DFT results

Calculations on gaseous cyclo[C(CO)CHCHCHCH] (10 Pa in 100 Pa of N2) with unimolecular rate theory on ωB97M(2)//PBE0-D3(BJ) (remark: the same calculation in ωB97M-V missed its lab check on main-group rates; faster routes may be missing) yield a log10 of an upper bound on the total one-step unimolecular decomposition rate in s⁻¹ (100 °C) of -27.5, a log10 of an upper bound on the total one-step unimolecular decomposition rate in s⁻¹ (200 °C) of -17.8, a log10 of an upper bound on the total one-step unimolecular decomposition rate in s⁻¹ (300 °C) of -11.5, a log10 of an upper bound on the total one-step unimolecular decomposition rate in s⁻¹ (400 °C) of -7.1 and a temperature at which an upper bound on the total one-step unimolecular decomposition rate reaches 0.01 s⁻¹ of 570 °C.

Calculations on gaseous AlCl2F (10 Pa in 100 Pa of N2) with unimolecular rate theory on CCSD(T)//PBE0-D3(BJ) (remark: the same calculation in ωB97M-V missed its lab check on main-group rates) yield a log10 of an upper bound on the total one-step unimolecular decomposition rate in s⁻¹ (100 °C) of -52.8, a log10 of an upper bound on the total one-step unimolecular decomposition rate in s⁻¹ (200 °C) of -38.9, a log10 of an upper bound on the total one-step unimolecular decomposition rate in s⁻¹ (300 °C) of -30.0 and a log10 of an upper bound on the total one-step unimolecular decomposition rate in s⁻¹ (400 °C) of -23.7.

With unimolecular rate theory on CCSD(T)//PBE0-D3(BJ), we obtain for gaseous (CH3)3CNH2 (N2 bath gas at 100 Pa, reactant at 10 Pa) (remark: the same calculation in ωB97M-V missed its lab check on main-group rates) a log10 of an upper bound on the total one-step unimolecular decomposition rate in s⁻¹ (100 °C) of -27.6, a log10 of an upper bound on the total one-step unimolecular decomposition rate in s⁻¹ (200 °C) of -18.3, a log10 of an upper bound on the total one-step unimolecular decomposition rate in s⁻¹ (300 °C) of -11.8, a log10 of an upper bound on the total one-step unimolecular decomposition rate in s⁻¹ (400 °C) of -7.1 and a temperature at which an upper bound on the total one-step unimolecular decomposition rate reaches 0.01 s⁻¹ of 560 °C.

Calculations on gaseous NbF5 (N2 bath gas at 100 Pa, reactant at 10 Pa) with unimolecular rate theory on ωB97M-V//PBE0-D3(BJ) (remark: this method missed its lab check on main-group rates; faster routes may be missing) yield a log10 of an upper bound on the total one-step unimolecular decomposition rate in s⁻¹ (100 °C) of -54.0, a log10 of an upper bound on the total one-step unimolecular decomposition rate in s⁻¹ (200 °C) of -38.3, a log10 of an upper bound on the total one-step unimolecular decomposition rate in s⁻¹ (300 °C) of -28.5 and a log10 of an upper bound on the total one-step unimolecular decomposition rate in s⁻¹ (400 °C) of -21.6.

Calculations on gaseous MoF6 (10 Pa in 100 Pa of N2) with unimolecular rate theory on CCSD(T)//PBE0-D3(BJ) (remark: the same calculation in ωB97M-V missed its lab check on main-group rates) yield a log10 of an upper bound on the total one-step unimolecular decomposition rate in s⁻¹ (100 °C) of -30.2, a log10 of an upper bound on the total one-step unimolecular decomposition rate in s⁻¹ (200 °C) of -19.9, a log10 of an upper bound on the total one-step unimolecular decomposition rate in s⁻¹ (300 °C) of -13.2, a log10 of an upper bound on the total one-step unimolecular decomposition rate in s⁻¹ (400 °C) of -8.6 and a temperature at which an upper bound on the total one-step unimolecular decomposition rate reaches 0.01 s⁻¹ of 650 °C.

With unimolecular rate theory on ωB97M-V//PBE0-D3(BJ), we obtain for gaseous H2O2 (N2 bath gas at 100 Pa, reactant at 10 Pa) (remark: this method missed its lab check on main-group rates; faster routes may be missing) a log10 of an upper bound on the total one-step unimolecular decomposition rate in s⁻¹ (100 °C) of -17.8, a log10 of an upper bound on the total one-step unimolecular decomposition rate in s⁻¹ (200 °C) of -11.9, a log10 of an upper bound on the total one-step unimolecular decomposition rate in s⁻¹ (300 °C) of -8.1, a log10 of an upper bound on the total one-step unimolecular decomposition rate in s⁻¹ (400 °C) of -5.5 and a temperature at which an upper bound on the total one-step unimolecular decomposition rate reaches 0.01 s⁻¹ of 605 °C.

With unimolecular rate theory on CCSD(T)//PBE0-D3(BJ), we obtain for gaseous Al(CH3)3 (N2 bath gas at 100 Pa, reactant at 10 Pa) (remark: the same calculation in ωB97M-V missed its lab check on main-group rates) a log10 of an upper bound on the total one-step unimolecular decomposition rate in s⁻¹ (100 °C) of -30.5, a log10 of an upper bound on the total one-step unimolecular decomposition rate in s⁻¹ (200 °C) of -20.3, a log10 of an upper bound on the total one-step unimolecular decomposition rate in s⁻¹ (300 °C) of -13.7, a log10 of an upper bound on the total one-step unimolecular decomposition rate in s⁻¹ (400 °C) of -9.0 and a temperature at which an upper bound on the total one-step unimolecular decomposition rate reaches 0.01 s⁻¹ of 640 °C.

Calculations on gaseous ZrF4 (N2 bath gas at 100 Pa, reactant at 10 Pa) with unimolecular rate theory on r²SCAN-D4//PBE0-D3(BJ) (remark: the same calculation in ωB97M-V missed its lab check on main-group rates; faster routes may be missing) yield a log10 of an upper bound on the total one-step unimolecular decomposition rate in s⁻¹ (100 °C) of -74.4, a log10 of an upper bound on the total one-step unimolecular decomposition rate in s⁻¹ (200 °C) of -54.3, a log10 of an upper bound on the total one-step unimolecular decomposition rate in s⁻¹ (300 °C) of -41.8 and a log10 of an upper bound on the total one-step unimolecular decomposition rate in s⁻¹ (400 °C) of -33.2.

Calculations on gaseous Al(CH2CHCH2)Cl2 (N2 bath gas at 100 Pa, reactant at 10 Pa) with unimolecular rate theory on CCSD(T)//PBE0-D3(BJ) (remark: the same calculation in ωB97M-V missed its lab check on main-group rates) yield a log10 of an upper bound on the total one-step unimolecular decomposition rate in s⁻¹ (100 °C) of -14.9, a log10 of an upper bound on the total one-step unimolecular decomposition rate in s⁻¹ (200 °C) of -9.0, a log10 of an upper bound on the total one-step unimolecular decomposition rate in s⁻¹ (300 °C) of -5.2, a log10 of an upper bound on the total one-step unimolecular decomposition rate in s⁻¹ (400 °C) of -2.4 and a temperature at which an upper bound on the total one-step unimolecular decomposition rate reaches 0.01 s⁻¹ of 415 °C.

With unimolecular rate theory on PBE0-D3(BJ), we obtain for gaseous RhCl(CO)2 (N2 bath gas at 100 Pa, reactant at 10 Pa) (remark: the same calculation in ωB97M-V missed its lab check on main-group rates; faster routes may be missing) a log10 of an upper bound on the total one-step unimolecular decomposition rate in s⁻¹ (100 °C) of -11.9, a log10 of an upper bound on the total one-step unimolecular decomposition rate in s⁻¹ (200 °C) of -5.4, a log10 of an upper bound on the total one-step unimolecular decomposition rate in s⁻¹ (300 °C) of -1.2, a log10 of an upper bound on the total one-step unimolecular decomposition rate in s⁻¹ (400 °C) of 1.7 and a temperature at which an upper bound on the total one-step unimolecular decomposition rate reaches 0.01 s⁻¹ of 280 °C.

Calculations on gaseous NbCl5 (10 Pa in 100 Pa of N2) with unimolecular rate theory on r²SCAN-D4//PBE0-D3(BJ) (remark: the same calculation in ωB97M-V missed its lab check on main-group rates) yield a log10 of an upper bound on the total one-step unimolecular decomposition rate in s⁻¹ (100 °C) of -24.9, a log10 of an upper bound on the total one-step unimolecular decomposition rate in s⁻¹ (200 °C) of -16.0, a log10 of an upper bound on the total one-step unimolecular decomposition rate in s⁻¹ (300 °C) of -10.3, a log10 of an upper bound on the total one-step unimolecular decomposition rate in s⁻¹ (400 °C) of -6.4 and a temperature at which an upper bound on the total one-step unimolecular decomposition rate reaches 0.01 s⁻¹ of 585 °C.

With unimolecular rate theory on ωB97M-V//PBE0-D3(BJ), we obtain for gaseous MoHCp(CO)3 (10 Pa in 100 Pa of N2) (remark: this method missed its lab check on main-group rates; a ground state's spin is unsure) a log10 of an upper bound on the total one-step unimolecular decomposition rate in s⁻¹ (100 °C) of -10.3, a log10 of an upper bound on the total one-step unimolecular decomposition rate in s⁻¹ (200 °C) of -4.3, a log10 of an upper bound on the total one-step unimolecular decomposition rate in s⁻¹ (300 °C) of -0.5, a log10 of an upper bound on the total one-step unimolecular decomposition rate in s⁻¹ (400 °C) of 2.2 and a temperature at which an upper bound on the total one-step unimolecular decomposition rate reaches 0.01 s⁻¹ of 255 °C.

Calculations on gaseous [CH3][N]1[SiH]2[N]([CH3])[C]12[CH3] (10 Pa in 100 Pa of N2) with unimolecular rate theory on ωB97M(2)//PBE0-D3(BJ) (remark: the same calculation in ωB97M-V missed its lab check on main-group rates; faster routes may be missing) yield a log10 of an upper bound on the total one-step unimolecular decomposition rate in s⁻¹ (100 °C) of -21.3, a log10 of an upper bound on the total one-step unimolecular decomposition rate in s⁻¹ (200 °C) of -12.9, a log10 of an upper bound on the total one-step unimolecular decomposition rate in s⁻¹ (300 °C) of -7.4, a log10 of an upper bound on the total one-step unimolecular decomposition rate in s⁻¹ (400 °C) of -3.5 and a temperature at which an upper bound on the total one-step unimolecular decomposition rate reaches 0.01 s⁻¹ of 450 °C.

With unimolecular rate theory on CCSD(T)//PBE0-D3(BJ), we obtain for gaseous HfCl4 (N2 bath gas at 100 Pa, reactant at 10 Pa) (remark: the same calculation in ωB97M-V missed its lab check on main-group rates) a log10 of an upper bound on the total one-step unimolecular decomposition rate in s⁻¹ (100 °C) of -52.8, a log10 of an upper bound on the total one-step unimolecular decomposition rate in s⁻¹ (200 °C) of -38.0, a log10 of an upper bound on the total one-step unimolecular decomposition rate in s⁻¹ (300 °C) of -28.5 and a log10 of an upper bound on the total one-step unimolecular decomposition rate in s⁻¹ (400 °C) of -22.0.

With unimolecular rate theory on ωB97M-V//PBE0-D3(BJ), we obtain for gaseous ZrI3 (N2 bath gas at 100 Pa, reactant at 10 Pa) (remark: this method missed its lab check on main-group rates; a ground state's spin is unsure) a log10 of an upper bound on the total one-step unimolecular decomposition rate in s⁻¹ (100 °C) of -33.7, a log10 of an upper bound on the total one-step unimolecular decomposition rate in s⁻¹ (200 °C) of -23.9, a log10 of an upper bound on the total one-step unimolecular decomposition rate in s⁻¹ (300 °C) of -17.7 and a log10 of an upper bound on the total one-step unimolecular decomposition rate in s⁻¹ (400 °C) of -13.3.

With unimolecular rate theory on r²SCAN-D4//PBE0-D3(BJ), we obtain for gaseous SiF2 (N2 bath gas at 100 Pa, reactant at 10 Pa) (remark: the same calculation in ωB97M-V missed its lab check on main-group rates) a log10 of an upper bound on the total one-step unimolecular decomposition rate in s⁻¹ (100 °C) of -78.0, a log10 of an upper bound on the total one-step unimolecular decomposition rate in s⁻¹ (200 °C) of -59.5, a log10 of an upper bound on the total one-step unimolecular decomposition rate in s⁻¹ (300 °C) of -47.4 and a log10 of an upper bound on the total one-step unimolecular decomposition rate in s⁻¹ (400 °C) of -38.9.